| crystal | space group | theory | remark | formation energy referenced to the P4/mmm phases of Ta$_{2}$MnRu$_{3}$ and Nb$_{2}$MnRu$_{3}$ [meV/atom] |
|---|---|---|---|---|
| Ta-Nb-Mn-Ru compound TaNb$_{3}$Mn$_{2}$Ru$_{6}$ | No. 107 | MS-PBEl | doubtful: it includes the strain energy of another functional's geometry | -0.380 |